Simulation summary

1. La2PdIrAl4 (Amm2): BEEF-vdW formation energy -0.75 eV/atom
2. Hg5SSe3Te (R3m): DFT (LDA) formation energy -0.22 eV/atom
3. ordered Zr₀.₅Ti₀.₅N (P4/mmm): PET-OMat-S (machine-learned potential) formation energy -1.73 eV/atom
4. In₂CO (I4̄2d): vdW-DF-cx formation energy -0.18 eV/atom
5. Ti₄MoWAl₆ intermetallic (C2/m): DFT-PBEsol formation energy -0.33 eV/atom
6. MgCd₄S₂Se₃ (R3m): MS-PBEl formation energy -0.74 eV/atom
7. Ge₄SSe₂Te (R3m): DFT-HSE06 (remark: doubtful: it includes the strain energy of another functional's geometry) formation energy -0.12 eV/atom
8. ordered Sr₀.₅Ca₀.₅I₂ (Cmmm): PET-MAD-S 1.6 (machine-learned potential) formation energy -2.04 eV/atom
9. Ca2AuP (R3m): DFT-r2SCAN formation energy -1.01 eV/atom
10. barium calcium zinc germanide BaCaZn₂Ge₂ (P3̄m1): AM05 formation energy -0.51 eV/atom
11. RbNaTl₂BrCl₃ (Pm): LAK (remark: doubtful: it includes the strain energy of another functional's geometry) formation energy -1.72 eV/atom
12. Ga3AlP2As2 (P3m1): DFT-r2SCAN formation energy -0.53 eV/atom
13. Zr₂TaRh intermetallic (P4/mmm): PET-OMat-S (machine-learned potential) formation energy -0.37 eV/atom
14. Ta₆Cd₃Ag intermetallic (Amm2): DFT-r2SCAN formation energy 0.17 eV/atom
15. ReSSe (C2/m): rVV10 formation energy -0.13 eV/atom
16. ordered Cs₀.₅Rb₁.₅Se (P4̄m2): DFT-HSE06 formation energy -1.16 eV/atom
17. hafnium tantalum carbide Hf₂Ta₂C₃ (I4/mmm): BEEF-vdW (remark: doubtful: it includes the strain energy of another functional's geometry) formation energy -0.69 eV/atom
18. Y2SiGeO7 (P21/m): DFT-PBEsol formation energy -2.97 eV/atom
19. vanadium niobium antimonide V₂NbSb (Ama2): DFT (LDA) (remark: doubtful: it includes the strain energy of another functional's geometry) formation energy -0.19 eV/atom
20. RbZnSb (P63/mmc): DFT-PBEsol formation energy -0.36 eV/atom
21. Pb₂FeO₂F₂ (I4/mmm): r2SCAN+rVV10 formation energy -1.75 eV/atom
22. CoPdP (P4/nmm): WC formation energy -0.66 eV/atom
23. strontium gallium oxide Sr₂Ga₂O₅ (C2/m): DFT-r2SCAN formation energy -2.49 eV/atom
24. AuCu₄Ag intermetallic (F4̄3m): TM formation energy 0.03 eV/atom